Computed values

compound	method	remark	result
InP0.8125As0.1875–In0.5Al0.5As0.5P0.5 heterointerface, pseudomorphic on In0.5Al0.5As0.5P0.5(001)	HSE06+SOC	-	barrier height for electrons going from the first layer to the second layer 0.568 eV; barrier height for holes going from the first layer to the second layer 0.226 eV; calculated energy gap of the first layer 1.19 eV; calculated energy gap of the second layer 1.98 eV
Ga0.625In0.375N–Al0.625In0.375N heterointerface, pseudomorphic on Ga0.625In0.375N(10−10)	HSE06+SOC	-	barrier height for electrons going from the first layer to the second layer 0.527 eV; calculated energy gap of the first layer 1.88 eV; calculated energy gap of the second layer 2.61 eV
In0.375Ga0.625As/In0.5Al0.5P on In0.375Ga0.625As(001)	HSE06+SOC	-	barrier height for electrons going from the first layer to the second layer 0.559 eV; barrier height for holes going from the first layer to the second layer 0.625 eV; calculated energy gap of the first layer 0.743 eV; calculated energy gap of the second layer 1.93 eV
In0.625Al0.1875Ga0.1875As–Al0.1875In0.8125P heterointerface, pseudomorphic on InP(001)	HSE06+SOC	-	barrier height for electrons going from the first layer to the second layer 0.413 eV; barrier height for holes going from the first layer to the second layer 0.406 eV; calculated energy gap of the first layer 0.856 eV; calculated energy gap of the second layer 1.68 eV
In0.875Ga0.125As/In0.6875Al0.25Ga0.0625As on In0.375Al0.625As(001)	HSE06+SOC	-	barrier height for electrons going from the first layer to the second layer 0.350 eV; barrier height for holes going from the first layer to the second layer 0.201 eV; calculated energy gap of the first layer 0.376 eV; calculated energy gap of the second layer 0.927 eV
Hg0.4375Zn0.5625Te/Hg0.375Cd0.625Se0.625Te0.375 on CdTe(001)	HSE06+SOC	-	barrier height for electrons going from the first layer to the second layer -0.512 eV; barrier height for holes going from the first layer to the second layer 0.300 eV; calculated energy gap of the first layer 0.604 eV; calculated energy gap of the second layer 0.393 eV
Si0.65625Ge0.3125Sn0.03125/Si0.875Ge0.125 on Si0.875Ge0.125(001)	HSE06+SOC	-	barrier height for electrons going from the first layer to the second layer -0.0657 eV; barrier height for holes going from the first layer to the second layer 0.311 eV; calculated energy gap of the first layer 0.825 eV; calculated energy gap of the second layer 1.07 eV
In0.0625Ga0.9375As0.6875P0.3125–AlP0.625As0.375 heterointerface, pseudomorphic on GaAs(001)	HSE06+SOC	-	barrier height for electrons going from the first layer to the second layer -0.249 eV; barrier height for holes going from the first layer to the second layer 0.670 eV; calculated energy gap of the first layer 1.47 eV; calculated energy gap of the second layer 1.90 eV
In0.3125Ga0.6875As0.25Sb0.75–In0.1875Al0.8125As0.25Sb0.75 heterointerface, pseudomorphic on GaSb(001)	HSE06+SOC	-	barrier height for electrons going from the first layer to the second layer 0.760 eV; barrier height for holes going from the first layer to the second layer 0.387 eV; calculated energy gap of the first layer 0.313 eV; calculated energy gap of the second layer 1.46 eV
CaSnO3–AgNbO3 heterointerface, pseudomorphic on Sr0.5Ca0.5HfO3(001)	a dielectric-dependent hybrid+SOC	this method failed a lab check: barrier for electrons	barrier height for electrons going from the first layer to the second layer -0.903 eV
Ge0.0625Si0.9375–Sn0.125Si0.875 heterointerface, pseudomorphic on Si0.625Ge0.375(001)	HSE06+SOC	-	barrier height for electrons going from the first layer to the second layer 0.157 eV; barrier height for holes going from the first layer to the second layer -0.266 eV; calculated energy gap of the first layer 0.892 eV; calculated energy gap of the second layer 0.783 eV
Ga0.875In0.125N–Ga0.625In0.375N heterointerface, pseudomorphic on Ga0.625In0.375N(0001)	HSE06+SOC	-	barrier height for electrons going from the first layer to the second layer -0.438 eV; calculated energy gap of the first layer 2.41 eV; calculated energy gap of the second layer 1.87 eV
Ge0.65625Si0.34375–Si heterointerface, pseudomorphic on Si(110)	HSE06+SOC	-	barrier height for electrons going from the first layer to the second layer -0.130 eV; barrier height for holes going from the first layer to the second layer 0.712 eV; calculated energy gap of the first layer 0.541 eV; calculated energy gap of the second layer 1.12 eV
Ga0.5In0.5As–Al0.3125Ga0.6875As0.75Sb0.25 heterointerface, pseudomorphic on In0.25Al0.75As(001)	HSE06+SOC	-	barrier height for electrons going from the first layer to the second layer 0.595 eV; barrier height for holes going from the first layer to the second layer -0.0303 eV; calculated energy gap of the first layer 0.727 eV; calculated energy gap of the second layer 1.29 eV
β-Ga2O3/β-Al0.5In0.5GaO3 on β-Al0.5In0.5GaO3(010)	a dielectric-dependent hybrid+SOC	-	barrier height for electrons going from the first layer to the second layer 0.0196 eV; calculated energy gap of the first layer 4.80 eV; calculated energy gap of the second layer 4.68 eV
Al0.5Ga0.5As0.25Sb0.75–InP heterointerface, pseudomorphic on Al0.5Ga0.5As0.25Sb0.75(001)	HSE06+SOC	-	barrier height for electrons going from the first layer to the second layer -0.707 eV; barrier height for holes going from the first layer to the second layer 0.589 eV; calculated energy gap of the first layer 1.26 eV; calculated energy gap of the second layer 1.14 eV